Computed values

[r²SCAN] amorphous InGaZnO4, O atom (neighbours Ga at 1.82 Å (which has 4 O), Zn at 2.01 Å (4 O), In at 2.06 Å (4 O); 2.95 Å from the defect) at an O vacancy (charge +1; the missing O was bonded to 3 In and 1 Ga; nearest metals In at 2.1 Å, In at 2.2 Å, In at 2.3 Å, Ga at 2.3 Å and Ga at 3.3 Å) (remark: a learned potential made the glass; it may ionize in a larger cell; this form is never the stable one in HSE06): s-projected atomic spin population (PAW sphere) = 0.004 electrons, spin-up minus spin-down p occupancy of the atom's PAW sphere = 0.040 electrons